First-principles data

SnGeSeTe (space group R3m) by rev-vdW-DF2 -> volume 27.6 Å³ per atom